First-principles data

Sn(SO4)F2 (space group P4/n, #85) / hybrid DFT (HSE06) / theoretical least direct gap 6.63 eV / theoretical band gap with spin-orbit coupling 6.54 eV
Ag20Bi3TcF32 (space group I-4, #82) / DFT (r2SCAN) / volume 14 Å³ per atom
Zn3Ge5Re4O6N10 (space group R3m, #160) / hybrid DFT (HSE06) / bulk modulus in HSE06 258 GPa / shear modulus in HSE06 132 GPa / Young's modulus in HSE06 337 GPa
Sc2Fe3Co (space group P-43m, #215) / DFT (r2SCAN) / formation energy -0.2 eV per atom
KNb13Bi2 (space group P4/nmm, #129) / a learned potential, on slabs that it relaxed and DFT didn't / mean surface energy of the equilibrium shape, from slabs that a learned potential relaxed and DFT didn't 0.34 J/m² / share of the equilibrium shape on its main form of face, from slabs that a learned potential relaxed and DFT didn't 86 % / flatness of the equilibrium shape, from slabs that a learned potential relaxed and DFT didn't 11.19 / elongation of the equilibrium shape, from slabs that a learned potential relaxed and DFT didn't 1 / sphericity of the equilibrium shape, from slabs that a learned potential relaxed and DFT didn't 0.41
(10-12) Hf2V3Re surface (space group P63/mmc, #194) / DFT (r2SCAN) / work function 3.5 eV
NaPtRhO4 (space group P2/m, #10), non-spin-polarized / DFT (r2SCAN) / volume 13 Å³ per atom
Li2TlMgSbSe4 (space group Cm, #8) / r2SCAN+rVV10 / volume 24 Å³ per atom
SrGa12O19 (strontium hexagallate) (space group P63/mmc, #194), (10-12) surface / DFT (r2SCAN) / surface energy 1.5 J/m²
ordered CaSn0.5Ge0.5S2 (space group Cm, #8) / DFT (r2SCAN) / formation energy -1.4 eV per atom
Ta2BC (space group Cmcm, #63) / DFT (r2SCAN) / density 14.11 g/cm³ / energy above competing phases 46 meV/atom / cohesive energy 8.17 eV/atom / states at Fermi level 0.33 per eV per atom
YIr2O6 (space group P-31m) / hybrid DFT (HSE06) (remark: the magnetic order is undecided) / magnetic moment 0.0 μB per atom